DFT results

Task: estimate the ωB97X-D3(BJ) result for the gas-phase abstraction Sc(MeCp)3 + H → Sc(cyclo[C(CH2)CHCHCHCH])(MeCp)2 + H2.
Answer: Δ<sub>r</sub>S(298 K, 1 bar) 17.3 J/(mol K) and ZPE contribution to the enthalpy of reaction -7.5 kJ mol⁻¹

Q: What does ωB97X-D3(BJ) give for the oxidative addition reaction Co(CO)<sub>2</sub>(NO) + HI → CoHI(CO)<sub>2</sub>(NO) in the gas phase (remark: spin-contaminated; the path may end in a higher isomer of the product)?
A: The Δ<sub>r</sub>S(298 K, 1 bar) is -155.3 J/(mol K) and the ZPE contribution to the enthalpy of reaction is 11.8 kJ mol⁻¹.

Q: What does ωB97X-D3(BJ) (ωB97X-V for some structures) give for the gas-phase reaction Ru(chd)(CO)2 + Si(OH)2(OSiH3)2 → RuH(OSi(OH)(OSiH3)2)(chd)(CO)2 (second reactant: a molecular model of a geminal silanol; surface modeled: silica; chd: 1,3-cyclohexadiene) (remark: the new group bends back onto the metal, which a surface may not allow)?
A: The Δ<sub>r</sub>S(298 K, 1 bar) is -214.3 J/(mol K) and the ZPE contribution to the enthalpy of reaction is -0.1 kJ mol⁻¹.

Task: estimate the ωB97X-D3(BJ) result for the gas-phase protolysis Ru(C2H5)Cp(CO)2 + N2H4 → Ru(NH2NH)(C2H5)(CO)2 + CpH.
Answer: Δ<sub>r</sub>S(298 K, 1 bar) 14.4 J/(mol K) and ZPE contribution to the enthalpy of reaction -4.2 kJ mol⁻¹

Q: What does ωB97X-D3(BJ) give for the gas-phase reaction Hf(CH3)2Cp2 + cyclo[OSiH2OSiH2] → Hf(OSiH2OSiH2CH3)(CH3)Cp2 (second reactant: a molecular model of a siloxane ring of two Si; surface modeled: silica)?
A: The Δ<sub>r</sub>S(298 K, 1 bar) is -157.5 J/(mol K) and the ZPE contribution to the enthalpy of reaction is 7.7 kJ mol⁻¹.

Q: What does ωB97X-D3(BJ) give for the gas-phase oxidative addition CoCp(CO) + HI → CoHCpI(CO)?
A: The Δ<sub>r</sub>S(298 K, 1 bar) is -164.1 J/(mol K) and the ZPE contribution to the enthalpy of reaction is 15.5 kJ mol⁻¹.

Q: What does ωB97X-D3(BJ) give for the protonolysis reaction WO<sub>2</sub>Cl<sub>2</sub>(g) + N<sub>2</sub>H<sub>4</sub>(g) → WO<sub>2</sub>(NH<sub>2</sub>NH)Cl(g) + HCl(g)?
A: The Δ<sub>r</sub>S(298 K, 1 bar) is -16.7 J/(mol K) and the ZPE contribution to the enthalpy of reaction is -11.3 kJ mol⁻¹.

Task: estimate the ωB97X-D3(BJ) result for the bimolecular gas-phase exchange In(CH<sub>3</sub>)<sub>3</sub> + SiH(CH<sub>3</sub>)<sub>3</sub> → InH(CH<sub>3</sub>)<sub>2</sub> + Si(CH<sub>3</sub>)<sub>4</sub>.
Answer: Δ<sub>r</sub>S(298 K, 1 bar) -26.1 J/(mol K) and ZPE contribution to the enthalpy of reaction -1.8 kJ mol⁻¹